We ran r2SCAN on Cs3AsS4 (I-43m) and found that its formation energy per atom is -1.02 eV/atom.